First-principles data

formula & space group & case & functional & remark & result \\
\hline
Sc2GaN3 & P-3m1 & - & GGA-PBE & - & calculated smallest direct gap 2.000 eV \\
AlGa$_2$GeLi$_2$ & P1, #1 & lead dopant on a gallium site (PbGa) (site 3 of 4), 1 in every 8 substituted & GGA-PBEsol & - & lattice constant a 4.258 Å; lattice constant b 7.457 Å; lattice constant c 8.067 Å; mean distance from the doped site to its 7 nearest neighbours 2.862 Å; change in volume per atom 3.619 % \\
In$_3$Ta & P4/mmm, #123 & - & PET-OMAD-S (machine-learned potential) & doubtful: the cell and its end members may not have kept one structure & energy of mixing from Ta and In in the Im-3m structure 272.0 meV/atom \\
(110)-oriented ordered In$_{0.5}$Ga$_{0.5}$ surface & Pm$\bar{3}$m, #221 & film thickness 15.0 Å & DFT-LDA & - & work function 4.3 eV \\